With DFT-LDA, we obtain for bcc gold a D(E) averaged from about 0.4 eV below to about 0.4 eV above E_F of 0.286 states/eV per atom.
Calculations on Mn2VCr3W2O16 (space group Imm2, no. 44) with GGA-PBEsol (remark: not the ground state) yield an average volume per atom of 10.0 Å³ per atom.
Calculations on Cu2HgGeTe4 (space group Fmm2, no. 42) with GAM yield a calculated electronic band gap of 0.00 eV.
Calculations on Ti4CuGa5 (space group P4/m, no. 83) with GGA-PBEsol yield a bulk modulus K of 128 GPa.
With r2SCAN meta-GGA, we obtain for HfSnS4 (space group Imma) a unit cell dimension a of 7.302 Å, a length of lattice vector b of 7.348 Å and a c of 10.50 Å.
With r2SCAN+D3(BJ)+SOC, we obtain for a neutral H interstitial (H_i) in W2TiMoS8 (space group P3m1, no. 156) (48-atom simulation cell) a D(E) averaged from about 0.4 eV below to about 0.4 eV above E_F of 0.141 states/eV per atom.
With TASK, we obtain for a neutral missing Sn atom (V_Sn) in spinel SnGe2N4 (28-atom simulation cell) a calculated max. energy gap near E_F of 1.173 eV and a calculated electronic gap between occupied and empty levels of 1.173 eV.
With GGA-PBEsol, we obtain for In incorporated on the Al sublattice (In_Al) in Ta2NiAl3 (space group R-3m, no. 166) (on 1 of 12 sublattice sites) a D(E) averaged from about 0.4 eV below to about 0.4 eV above E_F of 0.560 states/eV per atom.
With r2SCAN+SOC, we obtain for a neutral missing Si atom (V_Si) in Mg6La2Si3 (space group P31m, no. 157) (vs. pure elements, 66 atoms/cell) (remark: doubtful: it includes the strain energy of another functional's geometry) a formation energy of 2.06 eV.
With HSE06 hybrid DFT, we obtain for the (010) face of diyttrium tritelluride (Y2Te3) (space group Fddd, no. 70) (12.1 Å thick) a conduction band minimum below the vacuum level of 3.98 eV.
With GGA-PBEsol, we obtain for MgCdSeTe (space group R3m) a Voigt–Reuss–Hill shear modulus of 13.92 GPa, a modulus of elasticity (Hill average) of 37.66 GPa, an elastic stiffness coefficient c11 of 67.47 GPa, an elastic stiffness coefficient c12 of 34.30 GPa, an elastic stiffness coefficient c13 of 28.85 GPa and an elastic stiffness coefficient c33 of 65.77 GPa.
With r2SCAN meta-GGA, we obtain for a neutral Cd self-interstitial (Cd_i) in cadmium polonide (CdPo) (space group F-43m, no. 216) (32-atom simulation cell) a displacement d_max of the most displaced host atom of 0.171 Å.
With r2SCAN+D3(BJ), we obtain for a neutral Se-on-Al antisite in InAlSe3 (space group Cmc21) (30-atom cell) a mean outward displacement of first-shell atoms from the defect site of 0.172 Å and a displacement d_max of the most displaced host atom of 0.585 Å.
Calculations on the (110) face of Nb2MoCo (space group P4/mmm, no. 123) (8.9 Å thick) with GGA-PBEsol yield a work function Φ of 4.58 eV.
Calculations on a neutral Au vacancy in Au2InGa2 (space group P63/mmc) (30-atom cell) with rev-vdW-DF2 yield a D(E) averaged from about 0.4 eV below to about 0.4 eV above E_F of 0.370 states/eV per atom.
With DFT-LDA, we obtain for the (11-20) surface of Ag3Cu2Al3 (space group R3m) (7.1 Å film) (remark: doubtful: it includes the strain energy of another functional's geometry) a surface energy γ of 1.28 J/m^2.
With GGA-PBEsol, we obtain for Al incorporated on the Ga sublattice (Al_Ga) in LaPdGa (space group P-6m2, no. 187) (on 1 of 12 sublattice sites) a D(E) averaged from about 0.4 eV below to about 0.4 eV above E_F of 0.770 states/eV per atom.
Calculations on a neutral Ag vacancy (site 1 of 4) in Au4Ag7Sb (space group C2/m) (36-atom cell, from the pure elements) with GGA-PBEsol yield a formation energy of 0.90 eV.
Calculations on Y4CNS2 (space group P2/m, no. 10) with OFR2 yield a calculated electronic band gap of 0.00 eV.
Calculations on Sb substituting for Pb in Pb2TiNbO6 (space group P4/mmm) (1 in 8) with HSE12 yield a D(E) averaged from about 0.4 eV below to about 0.4 eV above E_F of 0.264 states/eV per atom.
With BEEF-vdW, we obtain for the (100) surface of W2RuPt (space group I4/mmm) (5.8 Å film) (remark: doubtful: it includes the strain energy of another functional's geometry) a surface energy γ of 3.29 J/m^2.
With MACE-MPA-0 (machine-learned potential), we obtain for La2In2Zn2TeSe5 (space group Pm) a ΔH_f of -1.05 eV per atom.
Calculations on the (110) surface of SrCoTeO5 (space group C2/c) (10.4 Å film) with HSE06 hybrid DFT yield a surface energy γ of 0.76 J/m^2.
Calculations on Y incorporated on the Ti sublattice (Y_Ti) in α2-trititanium aluminide (on 1 of 18 sublattice sites) with r2SCAN meta-GGA yield a ΔE_sub of 1.40 eV.
Calculations on the (100) face of In3GaAlSb5 (space group Imm2, no. 44) (6.8 Å thick) with DFT-LDA (remark: doubtful: it includes the strain energy of another functional's geometry) yield a surface energy γ of 0.62 J/m^2.
Calculations on Sb incorporated on the Te sublattice (Sb_Te) in a sheet of WSTe (on 1 of 12 sublattice sites) with GGA-PBEsol (remark: doubtful) yield a work function Φ of 4.92 eV.
With r2SCAN+rVV10, we obtain for Cd incorporated on the In sublattice (Cd_In) (next to 3 As and 1 Sb) in In2Al6AsSb7 (space group P3m1, no. 156) (on 1 of 6 sublattice sites) a calculated max. energy gap near E_F of 0.994 eV and a calculated electronic gap between occupied and empty levels of 0.000 eV.
Calculations on a neutral missing O atom (V_O) (site 2 of 3) in a sheet of arsenious oxide (As2O3) (20-atom simulation cell) with HSE12 yield a conduction band minimum below the vacuum level of 1.98 eV.
Calculations on Fe5SiGe2 (space group I4/mmm, no. 139) with GGA-PBEsol yield a volumetric mass density of 8.582 g/cm^3, a ⟨d_NN⟩ of 2.423 Å, a unit cell dimension a of 5.587 Å, a c of 5.612 Å, an average distance between Si and its 8 nearest neighbours of 2.423 Å and an average distance between Ge and its 8 nearest neighbours of 2.423 Å.
With GGA-PBEsol, we obtain for K at the Rb position in RbH2SeI (space group Pmma, orthorhombic) (1 of 8 replaced) (remark: doubtful: it relaxed to a cell whose proportions differ from the given one's by over 8%) a ΔE_sub of 0.09 eV.
Calculations on ZrMoTe4 (space group Cm, no. 8) with r2SCAN meta-GGA (remark: doubtful: it includes the strain energy of another functional's geometry) yield a ΔH_f of -0.54 eV per atom.
Calculations on a neutral Ni vacancy in PdNiZn5 (space group P4/mmm) (28-atom cell, from the pure elements) with GGA-PBEsol yield a formation energy of 0.64 eV.